{"formula": "Os3WSc2(0001) surface", "sg": "P-3m1, no. 164", "xc": "r2SCAN meta-GGA", "work function [eV]": 3.3}
{"formula": "NiCa2Si3", "sg": "Pmmn, no. 59", "xc": "GGA-PBEsol", "density [g/cm³]": 3.33, "energy above competing phases [meV/atom]": 13, "states at Fermi level [per eV per atom]": 0.37}
{"formula": "Fe4C13O12S4", "sg": "P-1, no. 2", "xc": "r2SCAN+rVV10", "density [g/cm³]": 2.23, "energy above competing phases [meV/atom]": 321, "cohesive energy [eV/atom]": 5.65}
{"formula": "RhSc3S6", "sg": "C2/c, no. 15", "xc": "r2SCAN+rVV10", "shear modulus [GPa]": 39, "Young's modulus [GPa]": 98}